Simulation summary

formula & space group & case & theory & result & measured \\
\hline
stannite copper cadmium tin sulphide & I$\bar{4}$2m & at 6 GPa & HSE06 & calculated smallest direct gap 1.317 eV & Cu2CdSnS4 (tetragonal, I-42m) at ambient pressure: band gap = 1.4 eV \\
PtSiS & Pca21 & - & AM05 & calculated band gap 1.23 eV & - \\